{"compound": "SnGeSTe", "space_group": "Cm", "system": "(010) surface, 8.4 Å film", "method": "DFT-r2SCAN", "remark": "doubtful: it includes the strain energy of another functional's geometry", "surface formation energy [J/m2]": 0.24}
{"compound": "sinoite (Si2N2O)", "system": "(010) slab, slab thickness = 5.5 Å", "method": "SevenNet-0 (machine-learned potential)", "surface formation energy [J/m2]": 2.14}
{"compound": "Co", "space_group": "Fd-3m", "system": "(001) surface, 7.6 Å film", "method": "DFT (LDA)", "remark": "doubtful: it includes the strain energy of another functional's geometry", "surface formation energy [J/m2]": 2.90, "experimental value": "Co (Fm-3m): mean surface energy 1.95 J/m² (solid-vapour, near melting point)"}
{"compound": "MgAu2Al(10-10) surface", "space_group": "P63/mmc", "system": "slab thickness = 3.8 Å", "method": "MACE-MPA-0 (machine-learned potential)", "surface formation energy [J/m2]": 1.10}
{"compound": "orthorhombic tridymite (SiO2)", "space_group": "C2221", "system": "(110) slab, slab thickness = 13.0 Å", "method": "DFT-PBEsol", "surface formation energy [J/m2]": 1.69, "experimental value": "SiO2 (amorphous, fused silica): mean surface energy 0.3 J/m² (approximate, solid-vapour)"}
{"compound": "IrCu(11-20) surface", "space_group": "R-3m", "system": "slab thickness = 8.0 Å", "method": "BLYP", "remark": "doubtful: it includes the strain energy of another functional's geometry", "surface formation energy [J/m2]": 1.55}
{"compound": "ordered Zr0.5Ti0.5O2(100) surface", "space_group": "C2/m", "system": "slab thickness = 10.1 Å", "method": "DFT-PBE", "remark": "doubtful: it includes the strain energy of another functional's geometry", "surface formation energy [J/m2]": 1.04}
{"compound": "RuCoSi2(100) surface", "space_group": "P21", "system": "slab thickness = 4.6 Å", "method": "SevenNet-0 (machine-learned potential)", "surface formation energy [J/m2]": 2.14}
{"compound": "CdGeN2", "space_group": "P3m1", "system": "(11-20) surface, 6.6 Å film", "method": "PET-OMAD-S (machine-learned potential)", "surface formation energy [J/m2]": 0.70}
{"compound": "ordered AlP0.5As0.5(11-20) surface", "space_group": "R3m", "system": "slab thickness = 3.9 Å", "method": "vdW-DF-cx", "remark": "doubtful: it includes the strain energy of another functional's geometry", "surface formation energy [J/m2]": 0.88}
{"compound": "InC(0001) surface", "space_group": "P63/mmc", "system": "slab thickness = 10.0 Å", "method": "DFT-PBEsol", "surface formation energy [J/m2]": 0.53}
{"compound": "alpha-Ti2O3(10-11) surface", "system": "slab thickness = 8.3 Å", "method": "MACE-MPA-0 (machine-learned potential)", "surface formation energy [J/m2]": 1.23}
{"compound": "ordered Mg0.5Zn0.5O(11-20) surface", "space_group": "P3m1", "system": "slab thickness = 4.9 Å", "method": "DFT-PBE", "remark": "doubtful: it includes the strain energy of another functional's geometry", "surface formation energy [J/m2]": 1.36}
{"compound": "rock-salt ZnO", "space_group": "Fm-3m", "system": "(110) surface, 7.7 Å film", "method": "PBE+D3", "remark": "doubtful: it includes the strain energy of another functional's geometry", "surface formation energy [J/m2]": 1.83}
{"compound": "TaIrSi2(110) surface", "space_group": "Pmn21", "system": "slab thickness = 10.0 Å", "method": "DFT-PBEsol", "remark": "doubtful: it includes the strain energy of another functional's geometry", "surface formation energy [J/m2]": 1.33}
{"compound": "NbAs2", "space_group": "C2/m", "system": "(100) surface, 12.3 Å film", "method": "DFT-PBE", "surface formation energy [J/m2]": 1.42}